Computed values

* Ta (P4$_{2}$/mnm, No. 136), H in an interstitial position (H$_\text{i}$), other low-energy H position, CN = 4 (Ta), 1.87 Å to the nearest regular Ta lattice site: DFT-r2SCAN shortest hydrogen-tantalum distance 1.92 Å